Within optB88-vdW//rev-vdW-DF2, the reaction Ti(N(CH3)2)2N* + H* → Ti(N(CH3)2)N* + HN(CH3)2* on N/Ti-terminated TiN(100) (remark: this method puts whole depositions too far uphill) is found to have a surface reaction energy ΔE, each adsorbate in its own cell of 1.03 eV.
the surface reaction cyclo[CH2CHCHCHCHCH](ads) → C6H6(ads) + H(ads) on W(110) was studied in r2SCAN+rVV10//rev-vdW-DF2 (remark: not checked against measurements), where its surface reaction energy ΔE, each adsorbate in its own cell equals -0.91 eV.
The reaction Si-N + HBr → Si-Br + H-N of one molecule with one Si-N bond in amorphous silicon nitride with 20 at.% incorporated H (SiN:H, simulated as Si44N62H26) (at one 1.74 Å bond chosen for a low-lying TS, where the attacked Si has 4 N neighbors and the leaving N has 1 H and 2 Si, at 115° and 124° to the bond) was studied in rev-vdW-DF2 on r2SCAN+rVV10 geometries (remark: the same calculation in r2SCAN+rVV10 missed its lab check on reaction energies; the glass is a bond-switching model; the molecule falls apart with no barrier; the attacked bond doesn't fully break; includes a lasting rearrangement of the glass), where its product-state energy with the free molecule plus empty glass as the zero of energy (negative = more stable) equals -0.42 eV.
the surface reaction CH2CHCO* + O* ⟶ CH2CCO* + OH* on the Rh(111) slab was studied in RPBE//rev-vdW-DF2 (remark: not checked against measurements), where its surface reaction energy ΔE, each adsorbate in its own cell equals 0.40 eV.
the elementary step CH2CHCHC* + * → CHCHCHC* + H* on Mo(110) was studied in optB88-vdW//rev-vdW-DF2 (remark: not checked against measurements), where its surface reaction energy ΔE, each adsorbate in its own cell equals -0.64 eV.
The reaction H* + H* → H2(g) (recombinative desorption; both atoms leave one Si atom) with both atoms from the first of two neighbouring top atoms that aren't dimerised (SiH-H and SiH-H) on hydrogen-covered silicon (001)-2×1 surface with its in-plane lattice parameter changed by −1.5% (A = 2.29 nm² per surface cell) was studied in HSE06-D3(BJ)//r2SCAN+rVV10 (remark: not checked against measurements), where its reaction energy to the separated products equals 1.70 eV, its ΔE_rxn (adsorbed products, before desorption) equals 1.63 eV and its product desorption energy equals 0.07 eV.
PO* dissociation into O* + P* over Si-terminated IrSi(011) (axis order b < a < c) was studied in r2SCAN+rVV10//rev-vdW-DF2 (remark: not checked against measurements), where its surface reaction energy ΔE, each adsorbate in its own cell equals 1.10 eV.
Within optB88-vdW//rev-vdW-DF2, the decomposition of chemisorbed or physisorbed CH3N(C)CH2CH2N(C)CH3 to surface-bound CH3N(C)CH2CH2N(C)CH2 and H on Al/Co-terminated CoAl(110) (remark: not checked against measurements) is found to have a surface reaction energy ΔE, each adsorbate in its own cell of 0.45 eV.